| Formula | Symmetry | Theory | net magnetic moment μ [Bohr magnetons per atom] |
|---|---|---|---|
| HfTe | P4/nmm | rev-vdW-DF2 | 0.0 |
| OsSc6O12 | R-3, rhombohedral | r2SCAN meta-GGA | 0.0 |